{"formula": "tetragonal KRb₂MoSe₄", "sg": "I-42m", "xc": "r2SCAN meta-GGA", "remark": "doubtful: the cell and its end members may not have kept one structure", "ΔE_mix vs. I-43m K₃MoSe₄ and I-43m Rb₃MoSe₄ [meV per atom]": 0.211}